At the DD-r2SCAN level, Mo in an interstitial position (Mo$_{i}$) in corundum (aluminum(III) oxide) (spin magnetic moments of 2 and 1 μB in charge states +2 and +1, respectively) (remark: such values missed their lab check) shows a Franck–Condon shift d$_{FC}$ in charge state +2, from the geometry of charge state +1 of 1.17 eV, a Huang–Rhys factor in charge state +2, starting from the geometry of charge state +1 of 13, an effective vibrational quantum ħΩ at charge +2 along the generalized coordinate Q between charge states +2 and +1 of 81 meV, a Franck–Condon shift d$_{FC}$ in charge state +1, from the geometry of charge state +2 of 1.17 eV, a Huang–Rhys factor in charge state +1, starting from the geometry of charge state +2 of 13 and an effective vibrational quantum ħΩ at charge +1 along the generalized coordinate Q between charge states +2 and +1 of 81 meV.